Simulation summary

Mg2 O3 Zn1 [I4/mmm] / hybrid DFT (HSE06) / energy of formation -2.3 eV/atom
zinc-blende aluminium phosphide [F-43m] / DFT (r2SCAN) / energy of formation -0.7 eV/atom; vs experiment: formation enthalpy -166.5 kJ/mol (single crystal, 298 K)
As1 Ge3 Na3 P2 [P3m1] / DFT (r2SCAN) / energy of formation -0.3 eV/atom
Br1 Cl3 Sn2 [P21/m] / r²SCAN+rVV10 / energy of formation -1.1 eV/atom
Ca1 H4 Th1 [P4/mmm] / DFT (r2SCAN) / energy of formation -0.6 eV/atom
Ba1 Pb1 Sn4 [P6/mmm] / DFT (r2SCAN) / energy of formation -0.3 eV/atom
NaYPd2Sb2 [P63/mmc] / DFT (PBEsol) / energy of formation -0.7 eV/atom
Cu1 Mg1 O4 V1 [Cmcm] / DFT (r2SCAN) / energy of formation -2.3 eV/atom
F20 Ga1 Lu3 Zr2 [Pmn21] / DFT (r2SCAN) / energy of formation -4.0 eV/atom
Ge2TeCl2 [P-3m1] / r²SCAN+rVV10 / energy of formation -0.5 eV/atom
Bi1 Br3 Li2 Se1 [R3m] / optB86b-vdW / energy of formation -1.1 eV/atom
Ac1 Na1 O1 [P4/nmm] / DFT (r2SCAN) / energy of formation -2.0 eV/atom
Cd4 K1 P3 [R-3m] / DFT (r2SCAN) / energy of formation -0.3 eV/atom
Bi1 Li2 Sn1 [Fm-3m] / r²SCAN+rVV10 / energy of formation -0.3 eV/atom
H4 K4 O1 [Cm] / vdW-DF-cx / energy of formation -0.6 eV/atom
Li2 Mg1 N3 Ni3 [P-62m] / DFT (r2SCAN) / energy of formation -0.2 eV/atom